Calculated properties

Q: What does r2SCAN+rVV10 give for the reaction Sn-O + HF → Sn-F + H-O of one molecule with one Sn-O bond in vitreous ZnSnO3 (post-reaction structure, one 2.05 Å bond selected for a low transition state, 6 O on the attacked Sn, 3 Sn on the leaving O, angles to that bond at O of 109° and 144°) (remark: a learned potential made the glass; other bonds change too; the attacked bond doesn't fully break)?
A: The interatomic distance from the attacked Sn center to the leaving-group O is 2.19 angstrom, the Sn(attacked)–F(molecule) distance is 2.52 angstrom, the interatomic distance between the reacting molecule's F and the migrating H is 1.84 angstrom and the internuclear distance r from the migrating H to the leaving-group O is 1.00 angstrom.